Simulation summary

orthorhombic Ta5Ti5Si6 [Amm2] / DFT-r2SCAN / interband ε_2 at 0.5 eV: 76 / interband ε_2 at 0.75 eV: 43 / interband ε_2 at 1 eV: 31 / interband ε_2 at 1.25 eV: 25 / interband ε_2 at 1.5 eV: 23 / interband ε_2 at 2 eV: 25
hexagonal Ca5O14P3 [P63/m] / DFT-r2SCAN / mass per unit volume: 3.24 g cm⁻³
rhombohedral Al7Au3Dy [R-3c] / DFT-r2SCAN (remark: metallic, and in good metals electrons carry most of the heat) / B/G: 1.63 / v_l: 5.10 km/s / shear wave velocity: 2.96 km/s / mean acoustic wave velocity: 3.29 km/s / Debye temperature (Θ_D): 375 K / minimum lattice thermal conductivity: 0.90 W m-1 K-1
LiSrSeCl [R-3m] / r²SCAN+rVV10 / calculated bandgap: 3.89 eV